DFT results

Task: estimate the r²SCAN result for an O atom (bonded to 2 Ga and 1 Zn; 3.38 Å from the defect) at interstitial H (charge +1; as a hydroxyl; nearest metals Ga at 2.2 Å, Ga at 2.4 Å, Ga at 2.6 Å, Ga at 3.1 Å and Zn at 3.3 Å) in Ga-Zn-O in the amorphous phase (Ga:Zn at. ratio 2:1) (remark: such values missed their lab check; a learned potential made the glass).
Answer: ¹⁷O quadrupole coupling constant (C_Q) 6.38 MHz and EFG asymmetry parameter η 0.25